Computed values

| Compound | Symmetry | System | Functional | Surface energy γ [J m-2] |
|---|---|---|---|---|
| CaTm<sub>2</sub>Te<sub>4</sub> | P2/m, #10 | (0 0 1) surface plane | DFT (r2SCAN) | 0.4 |